Formula	Case	Method	Remark	Quadrupole coupling C_Q of ¹⁷O [MHz]
amorphous InGaZnO4 (cooled at 3 K/ps)	O atom (bonded to 2 In and 1 Zn; 3.92 Å from the defect) at an O vacancy holding one H (charge -1; as H on metal; the missing O was bonded to 2 In and 1 Zn; nearest metals Zn at 1.4 Å, Ga at 1.5 Å, In at 2.4 Å, Zn at 2.9 Å and Zn at 3.5 Å)	HSE06 on r2SCAN geometries	such values missed their lab check; a learned potential made the glass; metals trap two of the electrons, and in HSE06 such forms are almost never as stable as charge +1	4.87